Calculated properties

Within PET-OMAD-S (machine-learned potential), Cu₇Rh [No. 123] (remark: without LO-TO splitting) is found to have a highest zone-center phonon of 253 cm⁻¹.